Task: estimate the r2SCAN meta-GGA result for PuFe4P12 (Im-3).
Answer: formation energy -0.56 eV per atom

Q: What does r2SCAN meta-GGA give for orthorhombic Ca3Rh2Be2Si4 (Immm)?
A: The volume is 17.7 Å³ per atom.

Q: What does DFT (PBE) give for trigonal Na3Co4S8 (P-3m1)?
A: The magnetic moment is 0.04 μB per atom.

Task: estimate the r²SCAN+D4 result for trigonal LuBiTe3 (P3m1).
Answer: volume 34.5 Å³ per atom

Q: What does r2SCAN meta-GGA give for hexagonal LaNiSb (P6_3/mmc)?
A: The density is 7.42 g/cm³, the energy above competing phases is 55 meV/atom, the cohesive energy is 4.68 eV/atom and the states at Fermi level is 0.34 per eV per atom.

Task: estimate the r2SCAN meta-GGA result for cubic SrNi5 (F-43m).
Answer: density 7.53 g/cm³, energy above competing phases 282 meV/atom, cohesive energy 3.91 eV/atom and states at Fermi level 1.00 per eV per atom

Q: What does r2SCAN meta-GGA give for monoclinic Eu2O2(SO4) (C2/c) (remark: the magnetic order is undecided)?
A: The largest atomic moment is 5.98 μB, the magnetisation is 1.25 T, the size of the spin polarisation at Fermi level is 100 % and the lead of parallel spins over the best other order is 0.0 meV per magnetic atom.

Q: What does r²SCAN+rVV10 give for Cs2NbVBr6 (P-3m1)?
A: The formation energy is -1.47 eV per atom.

Q: What does r²SCAN+rVV10 give for rhombohedral AgScSe2 (R-3m)?
A: The calculated band gap is 1.25 eV.

Q: What does r2SCAN meta-GGA give for monoclinic Na3MgSbO5 (C2/m)?
A: The volume is 11.3 Å³ per atom.

Task: estimate the HSEsol result for c-Na3PSe4.
Answer: calculated least direct gap 2.04 eV, density 3.64 g/cm³ and energy above competing phases -26 meV/atom

Q: What does DFT (PBE) give for orthorhombic ordered AgTe0.5Se0.5 (Pca2_1)?
A: The volume is 25.8 Å³ per atom.

Task: estimate the r2SCAN meta-GGA result for tetragonal In2ZrBr6 (P4/mnc).
Answer: formation energy -1.26 eV per atom

Task: estimate the r²SCAN+D4 result for HgIBr (P213).
Answer: formation energy -0.40 eV per atom

Q: What does r2SCAN meta-GGA give for trigonal LiNb2S4 (P-3m1)?
A: The volume is 17.8 Å³ per atom.

Task: estimate the HSE06 hybrid DFT result for K3ScBi2 (Ibam).
Answer: calculated least direct gap 1.11 eV